Simulation summary

We ran MS1 on KYHfTiO6 [F-43m] (at 2 GPa) and found that its hole mass (harmonic mean over directions) is 1.205 m_e.
When Cs₂InBiBr₆ [Fm-3m] (-1% biaxial strain in the (001) plane) is calculated with r²SCAN, the hole mass (harmonic mean over directions) is 0.065 m_e, the energy relative to the unstrained cell is 1.325 meV/atom and the mean in-plane stress, positive in tension is -0.476 GPa.